| Crystal | Space group | Case | Method | Remark | Result |
|---|---|---|---|---|---|
| 4H-silicon carbide | - | vacancy–P defect pair ($\mathrm{V_{Si}}$–$\mathrm{P_{Si}}$), 4H polytype, charge -2, spin 1/2, on the hexagonal site of Si and the quasi-cubic site of Si, about C1 symmetry | PBEsol on HSE06 geometries | - | net spin magnetization summed over all C sites 0.93 electrons; net spin magnetization summed over all P sites 0.00 electrons; net spin magnetization summed over all Si sites 0.07 electrons |
| diamond (carbon) | - | vacancy–O defect pair ($\mathrm{V_{C}}$–$\mathrm{O_{C}}$), charge -1, spin 3/2, about Cs symmetry | DD-PBE0 on HSE06 geometries | the ground state is unsure | net spin magnetization summed over all C sites 2.87 electrons; net spin magnetization summed over all O sites 0.14 electrons |
| diamond cubic silicon | #227 | C–Pt defect pair ($\mathrm{C_{i}}$–$\mathrm{Pt_{Si}}$), charge -1, spin 1/2, about Cs symmetry | DD-PBE0 on HSE06 geometries | - | net spin magnetization summed over all C sites 0.53 electrons; net spin magnetization summed over all Pt sites 0.00 electrons; net spin magnetization summed over all Si sites 0.47 electrons |
| rutile SnO2 | P42/mnm | C on O's site, charge -1, spin 1/2, about C2v symmetry | DD-PBE0 on HSE06 geometries | - | net spin magnetization summed over all C sites 0.88 electrons; net spin magnetization summed over all O sites 0.11 electrons; net spin magnetization summed over all Sn sites 0.01 electrons |
| monoclinic ZrO2 | P21/c | C on O's site next to a vacancy of O, charge -1, spin 1/2, on the O site with 4 Zr at a mean 2.21 Å and the O site with 3 Zr at a mean 2.09 Å, about C1 symmetry | DFT-HSE06 | - | net spin magnetization summed over all C sites 0.04 electrons; net spin magnetization summed over all O sites 0.25 electrons; net spin magnetization summed over all Zr sites 0.70 electrons |
| monoclinic HfO2 | P21/c | C on O's site next to F on O's site, charge 0, spin 1/2, on the O site with 4 Hf at a mean 2.20 Å and the O site with 3 Hf at a mean 2.08 Å, about C1 symmetry | r2SCAN on HSE06 geometries | this charge is never the stable one | net spin magnetization summed over all C sites 0.67 electrons; net spin magnetization summed over all F sites 0.00 electrons; net spin magnetization summed over all Hf sites 0.13 electrons; net spin magnetization summed over all O sites 0.20 electrons |
| beta-silicon nitride | - | H–C defect pair ($\mathrm{H_{i}}$–$\mathrm{C_{N}}$), charge -1, spin 1/2, on the N site with 3 Si at a mean 1.74 Å, about Cs symmetry | r2SCAN on HSE06 geometries | this charge is never the stable one | net spin magnetization summed over all C sites 0.02 electrons; net spin magnetization summed over all H sites 0.01 electrons; net spin magnetization summed over all N sites 0.36 electrons; net spin magnetization summed over all Si sites 0.62 electrons |
| alpha-quartz SiO2 | P3221 | C on Si's site next to interstitial H, charge 0, spin 1/2, about C1 symmetry | PBEsol on HSE06 geometries | this charge is never the stable one | net spin magnetization summed over all C sites 0.63 electrons; net spin magnetization summed over all H sites 0.01 electrons; net spin magnetization summed over all O sites 0.33 electrons; net spin magnetization summed over all Si sites 0.03 electrons |
| Si2N2O | Cmc21 | C on N's site next to a vacancy of O, charge +2, spin 1/2, about C1 symmetry | DD-PBE0 on HSE06 geometries | - | net spin magnetization summed over all C sites 0.81 electrons; net spin magnetization summed over all N sites 0.08 electrons; net spin magnetization summed over all O sites 0.06 electrons; net spin magnetization summed over all Si sites 0.05 electrons |
| cubic magnesium oxide | #225 | C on the O site, charge -1, spin 1/2, about D3d symmetry | DFT-HSE06 | - | net spin magnetization summed over all C sites 0.70 electrons; net spin magnetization summed over all Mg sites 0.17 electrons; net spin magnetization summed over all O sites 0.13 electrons |